sulfur-containing [11̄0] symmetric tilt boundary Σ11(113) in bcc molybdenum, solute coverage of 1.01 nm⁻² / r2SCAN meta-GGA (remark: this method missed its lab check) / solute segregation energy from its most stable site in bulk Mo to the most favourable segregation site (negative for exothermic segregation) -2.78 eV